DFT results

The neutral In vacancy ($\mathrm{V_{In}}$) (site 2 of 8) in trigonal In$_8$Se$_7$S [P3m1] (supercell size: 48 atoms) was studied in LDA (remark: doubtful), where its total spin moment per cell equals 0.155 μB and its maximum spin magnetic moment on a single atom equals 0.015 μB. Within MACE-MPA-0 (machine-learned potential), monoclinic In$_2$B$_2$As$_3$Sb [Cm] (remark: doubtful: it relaxed to a cell whose proportions differ from the given one's by over 8%; without LO-TO splitting) is found to have a highest optical phonon frequency at Γ of 393 1/cm. Within r²SCAN, Ti substituting for Hf ($\mathrm{Ti_{Hf}}$) in cubic HfPd$_3$ [Pm$\bar{3}$m] (substitution level 1/8) (remark: doubtful: the run may have ended in a false, metastable or unconverged electronic or spin state) is found to have a spin polarisation near the Fermi level of 48.78 %, a total spin moment per cell of 0.786 μB and a maximum spin magnetic moment on a single atom of 0.741 μB. cubic TiCrMnAl [F$\bar{4}$3m] was studied in r²SCAN (remark: doubtful), where its a-axis lattice constant equals 6.050 Å, its calculated density equals 5.452 g/cc, its average nearest-neighbor distance ⟨d$_{NN}$⟩ equals 2.620 Å and its minimum distance between any two atoms equals 2.620 Å. Within GW (G0W0@r2SCAN), S substituting for Se in Cd2SeTe [Pmc21] (1 in 8) is found to have a computed largest spacing between adjacent energy levels near the Fermi level of 1.278 eV and a computed occupied-unoccupied gap of 1.278 eV. The neutral Pb vacancy ($\mathrm{V_{Pb}}$) in orthorhombic CsPbI$_3$ [Cmcm] (supercell size: 30 atoms, reference: pure elements) was studied in MACE-MPA-0+D3(BJ) (machine-learned potential), where its ΔE$_f$ equals 2.88 eV. The neutral Na vacancy ($\mathrm{V_{Na}}$) (site 3 of 3) in rhombohedral Na$_3$MoO$_3$F$_3$ [R3] (supercell size: 30 atoms) was studied in r2SCAN+D3(BJ)-ATM, where its total spin moment per cell equals 1 μB and its maximum spin magnetic moment on a single atom equals 0.259 μB. Within r²SCAN, a neutral C self-interstitial ($\mathrm{C_{i}}$) in rhombohedral Ti$_4$CrCN$_4$ [R3m] (supercell size: 40 atoms) is found to have a largest atomic shift in the host crystal of 0.611 Å. I substituting for Se ($\mathrm{I_{Se}}$) in rhombohedral Ga$_2$SeS [R3m] (substitution level 1/7) was studied in LDA (remark: doubtful: it includes the strain energy of another functional's geometry), where its substitution energy equals 1.38 eV. monoclinic SrYAuSe$_3$ [P2$_1$/m] was studied in HSE, where its a-axis lattice constant equals 8.356 Å, its unit cell dimension b equals 4.135 Å, its lattice constant c equals 9.356 Å, its calculated density equals 6.471 g/cc, its average nearest-neighbor distance ⟨d$_{NN}$⟩ equals 2.796 Å and its β angle of the conventional unit cell equals 104.3 deg. Si substituting for Ge ($\mathrm{Si_{Ge}}$) (8-fold site) in trigonal Pd$_{25}$Ge$_9$ [P$\bar{3}$] (substitution level 1/9) was studied in r²SCAN, where its a-axis lattice constant equals 7.404 Å, its lattice constant c equals 10.60 Å, its ⟨d⟩ from the doped site to its 8 NNs equals 2.469 Å and its ΔV$_{atom}$/V$_{atom}$ equals -0.485 %. Within HSE, S substituting for O in La5Si3O [P63/mcm] (1 in 4) is found to have an electronic DOS in a window of about ±0.4 eV centered on the Fermi energy of 0.436 states/eV per atom. monoclinic Ga$_2$B$_3$N$_3$As$_2$ [Cm] was studied in r²SCAN, where its a-axis lattice constant equals 10.60 Å, its unit cell dimension b equals 3.037 Å, its lattice constant c equals 7.753 Å and its β angle of the conventional unit cell equals 119.8 deg. monoclinic Ca$_2$ZnNBi [P2$_1$/m] was studied in MACE-MPA-0 (machine-learned potential) (remark: doubtful: it relaxed to a cell whose proportions differ from the given one's by over 8%), where its G$_{VRH}$ equals 21.05 GPa, its isotropic Young's modulus in the Voigt–Reuss–Hill (VRH) scheme equals 55.01 GPa, its Hill-averaged Poisson ratio equals 0.307, its polycrystalline P-wave velocity equals 3.750 km s⁻¹, its v$_t$ (polycrystal) equals 1.980 km s⁻¹ and its Debye temperature from elastic constants equals 232.4 K. The neutral O vacancy ($\mathrm{V_{O}}$) (2-fold site) in trigonal Rb$_3$NaRu$_2$O$_8$ [P$\bar{3}$m1] (supercell size: 42 atoms, reference: pure elements) was studied in N12 (remark: doubtful: it includes the strain energy of another functional's geometry), where its ΔE$_f$ equals 2.09 eV. The (010) surface plane of orthorhombic RbVO$_3$ [Pbcm] (thickness t = 17.0 Å) was studied in BLYP, where its electron affinity equals 2.95 eV. Within r2SCAN+SOC, Sb substituting for Se ($\mathrm{Sb_{Se}}$) (5-fold site) in monoclinic In$_4$Se$_3$S$_2$ [C2/m] (Sb doping level: 16.7%) is found to have an electronic DOS in a window of about ±0.4 eV centered on the Fermi energy of 0.222 states/eV per atom. The (010) surface plane of orthorhombic Hf$_2$ZrRhAu$_2$Al$_3$ [Amm2] (thickness t = 17.4 Å) was studied in r2SCAN+SOC (remark: doubtful: it includes the strain energy of another functional's geometry), where its surface formation energy equals 2.07 J/m^2. Within r2SCAN+SOC, the (110) surface plane of cubic PdCuAl$_2$ [Fm$\bar{3}$m] (thickness t = 8.5 Å) (remark: doubtful) is found to have an electronic DOS in a window of about ±0.2 eV centered on the Fermi energy of 0.379 states/eV per atom. Within PET-OMAD-S (machine-learned potential), Se substituting for Te ($\mathrm{Se_{Te}}$) in hexagonal Sc$_6$CrTe$_2$ [P$\bar{6}$2m] (substitution level 1/6) is found to have a substitution energy of -0.48 eV. The (11$\bar{2}$0) surface plane of trigonal Cs$_2$NaMnH$_6$ [P$\bar{3}$m1] (thickness t = 9.3 Å) was studied in MS0, where its electron affinity equals 1.45 eV. A neutral B-on-Sb antisite (site 2 of 3) in B6P2AsSb3 [P3m1] (48-atom cell, from the pure elements) was studied in PET-OMat-S (machine-learned potential), where its ΔE$_f$ equals 1.13 eV. The (100) surface plane of tetragonal BaAgSF [P4/nmm] (thickness t = 4.2 Å) was studied in PET-OMat-S (machine-learned potential), where its surface formation energy equals 0.48 J/m^2. Within LDA, Li2SiSe3 [Cmc21] is found to have an enthalpy of formation of -0.86 eV per atom.